Within r²SCAN+SOC, VZn3Ga3 in R-3m is found to have a calculated band gap of 0.00 eV.
Within DFT-LDA, a neutral Ni_Sc center in Ni2 P2 Sc1 in I4/mmm, no. 139 (supercell of 25 atoms) is found to have a density of states within about 0.4 eV of the Fermi level of 0.447 states/eV per atom.
A neutral O vacancy in H6Cu3ZnO6Cl2 in P-3m1 (36-atom cell) was studied in vdW-DF2, where its net spin moment of the cell equals 4.003 μB and its largest spin moment on one atom equals 0.624 μB.
Within r2SCAN meta-GGA, a neutral Co_Cr center in Co2 Cr1 Ti1 in P4/mmm, no. 123 (32-atom host supercell, chemical potentials taken from the elemental phases) (remark: doubtful) is found to have a defect formation energy of 0.30 eV.
Within rev-vdW-DF2, Cd1 I4 Mg1 in P2/m, no. 10 (remark: doubtful: two programs disagree under rev-vdW-DF2) is found to have a hole mass (harmonic mean over directions) of 1.487 m_e.
Within DFT (PBEsol), a Sb_Sn center in La1 Pt1 Sn1 in P31m, no. 157 (site fraction 1/9) is found to have a density of states within about 0.4 eV of the Fermi level of 0.458 states/eV per atom.
Within HSE06 hybrid DFT, C4 Hf3 Mo3 Nb2 in P3m1, no. 156 is found to have a density of states within about 0.4 eV of the Fermi level of 0.535 states/eV per atom.
Within DFT (PBEsol), Bi2 In3 Sr2 in C2/m, no. 12 is found to have a lowest optical phonon at the zone centre (negative if imaginary) of 30.99 cm⁻¹.
Within MACE-MPA-0 (machine-learned potential), Cd substituting for Al in Ni3CuAl4 in Im-3m (1 in 16) is found to have a substitution energy of 1.50 eV.
Within SCAN, Ba3 Hf1 O9 Sc2 in P-3m1, no. 164 is found to have a density of states within about 0.4 eV of the Fermi level of 0.810 states/eV per atom.
The (11-20) facet of Ag1 Cu1 F6 in R-3, no. 148 (slab thickness = 10.5 Å) was studied in HISS (remark: doubtful), where its largest spin moment on one atom equals 1.326 μB.
Within SevenNet-0 (machine-learned potential), Al1 Ga3 Ni8 Sc2 Ti2 in Cm, no. 8 is found to have a volume of 14.0 Å³/atom.
Within HSEsol, a neutral Hᵢ center in Pt1 Ru6 in C2/m, no. 12 (supercell of 35 atoms) is found to have a density of states within about 0.4 eV of the Fermi level of 0.753 states/eV per atom.
LuB2C2 in P4/mbm was studied in PBEsol+D3(BJ), where its density of states within about 0.4 eV of the Fermi level equals 0.154 states/eV per atom.
The (11-20) facet of Be1 Cs4 P2 in R-3m, no. 166 (slab thickness = 14.9 Å) was studied in DFT (PBEsol), where its ionization energy equals 2.32 eV.
Co3 Cr1 in I4/mmm, no. 139 was studied in r2SCAN meta-GGA, where its density of states within about 0.2 eV of the Fermi level equals 0.974 states/eV per atom, its mean Fermi velocity equals 2.998 10⁵ m/s, its spin polarisation near the Fermi level equals -16.41 % and its largest spin moment on one atom equals 1.623 μB.
Within r2SCAN meta-GGA, Fe substituting for Cu in SrCu4Sn in F-43m (1 in 16) is found to have a net spin moment of the cell of 3 μB and a largest spin moment on one atom of 2.914 μB.
Within DFT (PBEsol), a (110) surface slab of Cl6 Cs2 Fe1 Li1 (~14 Å thick, outermost Cl replaced by F) is found to have an ionization energy of 5.99 eV.
Within PET-OMAD-S (machine-learned potential), a neutral Se vacancy (site 1 of 2) in Hf2NbSe2Te4 in P3m1 (36-atom cell, from the pure elements) (remark: doubtful: it includes the strain energy of another functional's geometry) is found to have a defect formation energy of 3.74 eV.
InGa4BP6 in P1 was studied in DFT-LDA, where its calculated widest gap near the Fermi level equals 0.553 eV and its calculated gap between filled and empty levels equals 0.553 eV.
Au4 Ge1 Mg2 S6 Se2 Si1 in Cm, no. 8 was studied in HSE06 hybrid DFT, where its energy of formation equals -0.50 eV/atom.
Within OFR2, a S_O center in Ca1 Ir1 O3 in P6₃22, no. 182 (site fraction 1/18) is found to have a density of states within about 0.4 eV of the Fermi level of 0.415 states/eV per atom.
Ga2 Ni2 Sr1 in Fddd, no. 70 was studied in DFT (PBEsol), where its volume equals 18.1 Å³/atom.
Within DFT (PBEsol), a (001) surface slab of Mo1 Ta3 (~11 Å thick ({332} of the parent cubic lattice), outermost Ta replaced by Hf) is found to have a mean distance to the nearest neighbour of 2.698 Å, a height between the outermost atoms of 10.21 Å and a distance from a replaced site to the nearest atom of the rest of the film of 2.775 Å.